revPBE+D3(BJ) run on hcp Al(10-10), 12.3 Å thick film (remark: doubtful) finished: average DOS within approximately ±0.2 eV of the Fermi level = 0.434 states/eV per atom